Crystal & Symmetry & Case & Method & Remark & Result & measured \\
\hline
monoclinic Ga5 N6 Sc1 & Cm & - & GGA-PBEsol & - & computed smallest direct gap 2.156 eV & - \\
hexagonal germanium oxide (GeO2) & P63/mmc & - & GGA-PBEsol & - & crystal density 2.699 g cm⁻³ & GeO2 (tetragonal, P42/mnm): density 6.239 g/cm³ (298 K) \\
tetragonal ordered InAs0.5Sb0.5 & P-4m2 & -1.5% biaxial strain in the (100) plane & PET-OMAD-S+D3(BJ) (machine-learned potential) & - & strain energy per atom 3.999 meV atom⁻¹; mean in-plane normal stress in the tension-positive convention -1.404 GPa & - \\
Ge3Si5 & P3m1 & -1% biaxial strain in the (0001) plane & GGA-PBE & - & strain energy per atom 2.755 meV atom⁻¹; mean in-plane normal stress in the tension-positive convention -2.054 GPa & - \\
β1-Cu3Al & Fm-3m & - & DFT-LDA & doubtful: it includes the strain energy of another functional's geometry & E_form -0.20 eV atom⁻¹ & Cu3Al (phase not stated): formation enthalpy -16.8 kcal/mol (298 K) \\
hexagonal ordered Na0.5Li0.5Te & P63/mmc & +1.5% biaxial strain in the (0001) plane & GGA-PBEsol & - & strain energy per atom 1.980 meV atom⁻¹; mean in-plane normal stress in the tension-positive convention 0.792 GPa & - \\
stishovite (SiO2) & P42/mnm & - & DFT-LDA & doubtful: it includes the strain energy of another functional's geometry & energy relative to the Cm phase -40.73 meV atom⁻¹ & - \\
tetragonal Ba2 O6 Sn1 Zr1 & P4/mmm & -1.2% biaxial strain in the (001) plane & DFT-LDA & - & electron effective mass m* 0.31 m₀ & - \\